[ωB97X-D3(BJ)] gaseous ZnH(NH2)⁺, doublet, cation of: amidohydridozinc: Hirshfeld charge on Zn = 0.67 e, Hirshfeld (stockholder) charge of the terminal H directly attached to the central Zn = -0.06 e, Hirshfeld charge of the amido ligand = 0.39 e, Hirshfeld spin population on the Zn atom = 0.04, integrated spin density on the monoatomic H ligand of the central Zn (Hirshfeld partitioning) = -0.01, Hirshfeld-integrated spin density on the amide (NH2) ligand = 0.96
[ωB97X-D3(BJ)] gaseous Zn(O2CH)⁺, singlet, cation of: (formato)zinc: Hirshfeld charge on Zn = 1.08 e, Hirshfeld charge on the formato ligand = -0.08 e
[ωB97X-D3(BJ)] gaseous ZnEt(NMe2)⁺, doublet, cation of: (dimethylamido)(ethyl)zinc (remark: a structure keeps a stray imaginary mode): Hirshfeld charge on Zn = 0.62 e, ethyl ligand charge (Hirshfeld) = -0.06 e, net charge on the dimethylamino ligand from Hirshfeld population analysis = 0.44 e, Hirshfeld spin population on the Zn atom = 0.04, spin population (Hirshfeld) of the ethyl fragment = -0.01, Hirshfeld spin population on the dimethylamido ligand = 0.97
[ωB97X-D3(BJ)] gaseous ZnCl(dmae), name: chloro(2-dimethylaminoethoxo)zinc: Hirshfeld charge on Zn = 0.51 e, Hirshfeld charge on Cl = -0.35 e, Hirshfeld charge on the 2-dimethylaminoethoxo ligand = -0.15 e
[ωB97X-D3(BJ)] gaseous ZnBr⁺, singlet, cation of: zinc monobromide: Hirshfeld charge on Zn = 0.98 e, Hirshfeld charge on Br = 0.02 e
[ωB97X-D3(BJ)] gaseous ZnMe(CF3)⁺, doublet, cation of: methyl(trifluoromethyl)zinc: Hirshfeld charge on Zn = 0.64 e, methyl ligand Hirshfeld charge q(Me) = 0.09 e, Hirshfeld charge on the CF₃ group = 0.26 e, Hirshfeld spin population on the Zn atom = 0.05, Hirshfeld spin population on the methyl ligand = 0.26, Hirshfeld-integrated spin density ρ_s on the trifluoromethyl group = 0.69
[ωB97X-D3(BJ)] gaseous ZnEtI, name: ethyliodozinc: Hirshfeld charge on Zn = 0.46 e, ethyl ligand charge (Hirshfeld) = -0.19 e, Hirshfeld charge on I = -0.27 e
[ωB97X-D3(BJ)] gaseous Zn(SiMe3)2, name: bis(trimethylsilyl)zinc: Hirshfeld charge on Zn = 0.29 e, Hirshfeld charge on each trimethylsilyl ligand = -0.14 e
[ωB97X-D3(BJ)] gaseous ZnMe2(SMe2), name: (dimethyl sulfide)dimethylzinc: Hirshfeld charge on Zn = 0.39 e, Hirshfeld charge on each CH3 ligand = -0.28 e, Hirshfeld charge on the dimethyl sulfide ligand = 0.16 e
[ωB97X-D3(BJ)] gaseous ZnHI⁺, doublet, cation of: hydridoiodozinc: Hirshfeld charge on Zn = 0.58 e, Hirshfeld charge on H = -0.06 e, Hirshfeld charge on I = 0.48 e, Hirshfeld spin population on the Zn atom = 0.03, Hirshfeld spin population on the H atom = 0.00, Hirshfeld spin population on the I atom = 0.98
[ωB97X-D3(BJ)] gaseous ZnMe(NC4H8)⁺, doublet, cation of: methyl(pyrrolidino)zinc: Hirshfeld charge on Zn = 0.63 e, methyl ligand Hirshfeld charge q(Me) = -0.09 e, Hirshfeld charge on the pyrrolidino ligand = 0.46 e, Hirshfeld spin population on the Zn atom = 0.04, Hirshfeld spin population on the methyl ligand = -0.01, Hirshfeld spin population on the pyrrolidino ligand = 0.97
[ωB97X-D3(BJ)] gaseous Zn(Me-amd)2⁻, doublet, rearranged, anion of: bis(N,N'-dimethylacetamidinato)zinc (remark: the ion is at best metastable): Hirshfeld charge on Zn = 0.17 e, Hirshfeld spin population on the Zn atom = 0.71
[ωB97X-D3(BJ)] gaseous Zn(OH)(Me-amd), name: (N,N'-dimethylacetamidinato)(hydroxo)zinc: Hirshfeld charge on Zn = 0.55 e, sum of Hirshfeld atomic charges over the OH ligand = -0.35 e, Hirshfeld charge on the N,N'-dimethylacetamidinato ligand = -0.20 e
[ωB97X-D3(BJ)] gaseous ZnEt(OMe)⁺, doublet, cation of: ethyl(methoxo)zinc: Hirshfeld charge on Zn = 0.67 e, ethyl ligand charge (Hirshfeld) = 0.00 e, Hirshfeld (stockholder) charge of coordinated methoxide = 0.34 e, Hirshfeld spin population on the Zn atom = 0.03, spin population (Hirshfeld) of the ethyl fragment = -0.01, OCH3 group spin population (Hirshfeld) = 0.98
[ωB97X-D3(BJ)] gaseous Zn(nBu), name: butylzinc: Hirshfeld charge on Zn = 0.18 e, Hirshfeld charge on the butyl ligand = -0.18 e, Hirshfeld spin population on the Zn atom = 0.72, Hirshfeld spin population on the butyl ligand = 0.28
[ωB97X-D3(BJ)] gaseous ZnMe(CF3)⁻, doublet, anion of: methyl(trifluoromethyl)zinc: Hirshfeld charge on Zn = -0.03 e, methyl ligand Hirshfeld charge q(Me) = -0.41 e, Hirshfeld charge on the CF₃ group = -0.56 e, Hirshfeld spin population on the Zn atom = 0.75, Hirshfeld spin population on the methyl ligand = 0.14, Hirshfeld-integrated spin density ρ_s on the trifluoromethyl group = 0.11
[ωB97X-D3(BJ)] gaseous Zn(iBu)⁻, singlet, anion of: isobutylzinc: Hirshfeld charge on Zn = -0.44 e, Hirshfeld charge on the isobutyl ligand = -0.56 e
[ωB97X-D3(BJ)] gaseous ZnCl2(NMe3)⁺, doublet, in loosely held pieces, cation of: dichloro(trimethylamine)zinc: Hirshfeld charge on Zn = 0.59 e, lowest net atomic charge on Cl from Hirshfeld population analysis = -0.28 e, most positive chlorine Hirshfeld atomic charge = -0.23 e, Hirshfeld spin population on the Zn atom = 0.00, Hirshfeld spin density on each chlorine atom = 0.00
[ωB97X-D3(BJ)] gaseous Zn(OMe), name: methoxozinc: Hirshfeld charge on Zn = 0.35 e, Hirshfeld (stockholder) charge of coordinated methoxide = -0.35 e, Hirshfeld spin population on the Zn atom = 0.86, OCH3 group spin population (Hirshfeld) = 0.14
[ωB97X-D3(BJ)] gaseous ZnCpEt⁻, doublet, rearranged, anion of: (cyclopentadienyl)(ethyl)zinc (remark: the ion is at best metastable): Hirshfeld charge on Zn = 0.07 e, Hirshfeld spin population on the Zn atom = 0.69
[ωB97X-D3(BJ)] gaseous ZnMe(NiPr2)⁻, doublet, anion of: (diisopropylamido)(methyl)zinc (remark: the ion is at best metastable): Hirshfeld charge on Zn = 0.03 e, methyl ligand Hirshfeld charge q(Me) = -0.42 e, Hirshfeld charge on the diisopropylamido ligand = -0.61 e, Hirshfeld spin population on the Zn atom = 0.69, Hirshfeld spin population on the methyl ligand = 0.14, Hirshfeld spin population on the diisopropylamido ligand = 0.17
[ωB97X-D3(BJ)] gaseous Zn(OH)(dmap), name: (1-dimethylamino-2-propoxo)(hydroxo)zinc: Hirshfeld charge on Zn = 0.52 e, sum of Hirshfeld atomic charges over the OH ligand = -0.35 e, Hirshfeld charge on the 1-dimethylamino-2-propoxo ligand = -0.17 e
[ωB97X-D3(BJ)] gaseous ZnMe(OiPr)⁻, doublet, anion of: isopropoxo(methyl)zinc (remark: the ion is at best metastable): Hirshfeld charge on Zn = -0.02 e, methyl ligand Hirshfeld charge q(Me) = -0.41 e, net charge on the O-i-Pr group from Hirshfeld population analysis = -0.57 e, Hirshfeld spin population on the Zn atom = 0.79, Hirshfeld spin population on the methyl ligand = 0.15, net spin on the OCH(CH₃)₂ ligand by Hirshfeld partitioning = 0.05
[ωB97X-D3(BJ)] gaseous Zn(tBu), name: (tert-butyl)zinc: Hirshfeld charge on Zn = 0.15 e, Hirshfeld charge of the tBu ligand = -0.15 e, Hirshfeld spin population on the Zn atom = 0.63, Hirshfeld spin population on the tert-butyl ligand = 0.38
[ωB97X-D3(BJ)] gaseous ZnMe(OCH2CF3)⁻, doublet, anion of: methyl(2,2,2-trifluoroethoxo)zinc: Hirshfeld charge on Zn = 0.03 e, methyl ligand Hirshfeld charge q(Me) = -0.39 e, Hirshfeld charge on the 2,2,2-trifluoroethoxo ligand = -0.64 e, Hirshfeld spin population on the Zn atom = 0.73, Hirshfeld spin population on the methyl ligand = 0.15, Hirshfeld spin population on the 2,2,2-trifluoroethoxo ligand = 0.12
[ωB97X-D3(BJ)] gaseous ZnCl(StBu), name: (tert-butanethiolato)chlorozinc: Hirshfeld charge on Zn = 0.48 e, Hirshfeld charge on Cl = -0.31 e, Hirshfeld charge on the tert-butanethiolato ligand = -0.17 e
[ωB97X-D3(BJ)] gaseous Zn(NiPr2)⁻, singlet, anion of: (diisopropylamido)zinc: Hirshfeld charge on Zn = -0.32 e, Hirshfeld charge on the diisopropylamido ligand = -0.68 e
[ωB97X-D3(BJ)] gaseous ZnCpCl⁺, doublet, rearranged, cation of: chloro(cyclopentadienyl)zinc: Hirshfeld charge on Zn = 0.64 e, Hirshfeld charge on Cl = -0.21 e, Hirshfeld spin population on the Zn atom = 0.01, Hirshfeld spin population on the Cl atom = 0.00
[ωB97X-D3(BJ)] gaseous ZnEt(SiMe3), name: ethyl(trimethylsilyl)zinc: Hirshfeld charge on Zn = 0.38 e, ethyl ligand charge (Hirshfeld) = -0.26 e, Hirshfeld charge on the trimethylsilyl ligand = -0.13 e
[ωB97X-D3(BJ)] gaseous Zn(OH)⁺, singlet, cation of: hydroxozinc: Hirshfeld charge on Zn = 1.11 e, sum of Hirshfeld atomic charges over the OH ligand = -0.11 e
[ωB97X-D3(BJ)] gaseous Zn(OtBu), name: (tert-butoxo)zinc: Hirshfeld charge on Zn = 0.33 e, q_Hirshfeld(OtBu) = -0.33 e, Hirshfeld spin population on the Zn atom = 0.85, Hirshfeld spin population of the tert-butoxy group = 0.15
[ωB97X-D3(BJ)] gaseous ZnMe(NSi2H6)⁺, doublet, cation of: (disilylamido)(methyl)zinc: Hirshfeld charge on Zn = 0.64 e, methyl ligand Hirshfeld charge q(Me) = -0.09 e, Hirshfeld charge on the disilylamido ligand = 0.45 e, Hirshfeld spin population on the Zn atom = 0.04, Hirshfeld spin population on the methyl ligand = -0.01, Hirshfeld spin population on the disilylamido ligand = 0.97